DFT results

crystal; system; theory; remark; shortest bond from adsorbate Mg to surface Ta [Å]
Cp2Mg on the clean Ta(110) surface; molecular adsorption, coverage 0.81 nm⁻²; vdW-DF2; "partly dissociated, with a bond stretched by over 18%; at best metastable, as a reacted form is lower in r2SCAN+rVV10"; 2.86